Compound, Space group, System, Functional, Remark, Result
4H-silicon carbide, -, "point defect Ge(C), Wyckoff site 2b, x = 1/3, y = 2/3, z = 0.44", r2SCAN with HSE06 band edges, further charges may be stable, unpaired electron count at charge +1 1; unpaired electron count at charge 0 0.00
cesium hexafluorohafnate (Cs2HfF6), P-3m1, point defect Ba(Cs), r2SCAN with HSE06 band edges, further charges may be stable, unpaired electron count at charge +1 0.00; unpaired electron count at charge 0 1
zinc-blende cadmium telluride, -, "point defect I(Te), defect formation energy minimized over growth conditions", r2SCAN+rVV10 with HSE06 band edges, -, E_form at the VBM (q = +1) -0.72 eV; E_form at the VBM (q = 0) 0.84 eV
Mg2TaN3, C2/c, "(100) surface, ending in MgN over TaN", r2SCAN meta-GGA, -, E_surf 1.88 J m-2
sphalerite zinc telluride, -, point defect Va(Zn), HSE06 hybrid DFT, another spin is within 0.1 eV, defect magnetic moment μ in the q = 0 state 0 μB
MgSe2, Pnnm, "(010) surface plane, Se termination above Mg, from the bulk band edges", r2SCAN meta-GGA, -, ionization potential 5.53 eV
CdBeSi2As4, I-4, "(110) surface plane, As termination above BeSi and, on the other side, CdSiAs2 termination above As", r2SCAN meta-GGA, -, surface energy averaged over both terminations 0.74 J m-2; empty surface state depth below EC 0.78 eV; mean direction-averaged surface stress (tensile positive) 0.9 N/m
B33 nitinol, -, "(010) surface plane, Ti termination above Ni", r2SCAN meta-GGA, -, WF 3.99 eV
platinum diselenide (PtSe2), R-3m, "(0001) surface plane, Se termination above Pt", r2SCAN+rVV10, -, cleavage energy 21.8 meV/Å^2; direction-averaged surface stress (tensile positive) 0.1 N/m
baddeleyite-type hafnium oxide, -, S(O)–Sc(Hf), HSE06 hybrid DFT, the host may rearrange around S_O–Sc_Hf(+7); S_O–Sc_Hf(+7) may not be converged; S_O(+8) may not be converged; the host may rearrange around Sc_Hf(+1); a level of S_O–Sc_Hf may be missing, binding energy of the complex (positive if bound) for Fermi level at the host's own trapped hole's level 1.76 eV
vanadium pentoxide (V2O5), C2/m, point defect Mo(V), r2SCAN+rVV10 with HSE06 band edges, further charges may be stable, E(+1/0) - E_VBM 2.53 eV; E_CBM - E(+1/0) 0.61 eV
AlZnPSe, R3m, point defect Va(Se), r2SCAN with HSE06 band edges, further charges may be stable, unpaired electron count at charge +2 0.00; unpaired electron count at charge 0 0.00; unpaired electron count at charge -1 1; unpaired electron count at charge -2 0.00
UPtGa5, P4/mmm, "(001) surface, ending in half a plane of Pt over 2 Ga", r2SCAN meta-GGA, -, "Pt surface-atom displacement along the outward normal, referenced to the slab center -0.65 Å"
Li4P2S6, P-3m1, "Br on S's site, site 6i at 0.23 0.77 0.24", r2SCAN with HSE06 band edges, -, unpaired electron count at charge +1 0.00; unpaired electron count at charge 0 1; unpaired electron count at charge -1 0.00
titanium(III) sulfide (Ti2S3), C2/m, "(010) surface plane, TiS2 termination above Ti2S2", r2SCAN meta-GGA, -, "S surface-atom displacement along the outward normal, referenced to the slab center 0.08 Å; Ti surface-atom displacement along the outward normal, referenced to the slab center -0.53 Å"
L21 GaMnCo2, -, dilute limit of Au doping, r2SCAN meta-GGA, it replaces Co, heat of solution ΔH_sol at the solubility limit 0.36 eV; solute relaxation volume 11.0 Å³ per solute atom